DFT results

amorphous indium-gallium oxide (1:5 In:Ga), Ga atom (bonded to 5 O at 1.89 to 1.98 Å), defect-free, quenched sample 7
functional: r²SCAN with semicore states
remark: such values missed their lab check; a learned potential made the glass
⁷¹Ga quadrupolar coupling constant C_Q: -18.2 MHz

amorphous indium gallium zinc oxide with an atomic ratio of In:Ga:Zn = 2:3:1, Ga atom (bonded to 4 O; 3.98 Å from the defect) at interstitial H (charge -1; as H on metal; nearest metals In at 1.7 Å, Zn at 2.7 Å, Zn at 2.9 Å, Ga at 3.3 Å and Ga at 3.8 Å)
functional: LAK on r²SCAN geometries
remark: such values missed their lab check; a learned potential made the glass; usually not the lowest form at this charge; includes a lasting rearrangement of the glass
⁷¹Ga quadrupolar coupling constant C_Q: -9.0 MHz

amorphous gallium-zinc oxide (5:1 Ga:Zn), Ga atom (with a share of the trapped electrons; neighbours O at 1.86, 1.88 and 1.98 Å; nearest metal Ga at 2.38 Å; 1.7 Å from the defect) at an O vacancy with one H 3.9 Å away (charge -1; as H on metal; the missing O was bonded to 2 Ga and 2 Zn; the metals nearest to the vacant site are Ga at 1.4 Å, Ga at 1.7 Å, Ga at 2.1 Å, Ga at 3.0 Å and Ga at 3.6 Å)
functional: r²SCAN
remark: such values missed their lab check; a learned potential made the glass; metals trap two of the electrons
⁷¹Ga quadrupolar coupling constant C_Q: -28.2 MHz
quadrupolar asymmetry parameter ηQ: 0.74

amorphous In-Ga oxide (In:Ga = 1:2), Ga atom (bonded to 4 O; to 6 O without the defect; 2.28 Å from the defect) at an O vacancy holding two H (charge 0; as two H on metals; the missing O was bonded to 3 Ga; nearest metals Ga at 1.9 Å, Ga at 2.3 Å, Ga at 2.7 Å, Ga at 3.0 Å and Ga at 3.3 Å)
functional: r²SCAN
remark: such values missed their lab check; a learned potential made the glass; includes a lasting rearrangement of the glass
⁷¹Ga quadrupolar coupling constant C_Q: 23.3 MHz
quadrupolar asymmetry parameter ηQ: 0.49